## MgZrN2 [I41/amd], (101) surface, 16.0 Å film
HSE06 results
calculated band gap: 2.02 eV

## monoclinic Sr4Cu2Al3(110) surface [C2/m, No. 12], 15.5 Å film
r²SCAN+SOC results
remark: doubtful: it includes the strain energy of another functional's geometry
surface energy: 0.73 J/m2